DD-PBE0 on HSE06 geometries gives the N-Na pair (N_O–Na_Mg) in MgO (q = +3, S = 1/2, approximately C1 symmetry) a net spin on all the Mg atoms of 0.03 electrons, a net spin on all the N atoms of 0.58 electrons, a net spin on all the Na atoms of 0.00 electrons and a net spin on all the O atoms of 0.39 electrons.